Calculated properties

1. LaOBr (P4/nmm): r2SCAN+D3 net spin moment 0.00 Bohr magnetons per atom
2. KSiON (Pca2_1): r²SCAN net spin moment 0.00 Bohr magnetons per atom
3. CeNCl (P4/nmm): r²SCAN net spin moment 0.00 Bohr magnetons per atom
4. Cu2CrSnSe4 (Pm): r²SCAN net spin moment 0.38 Bohr magnetons per atom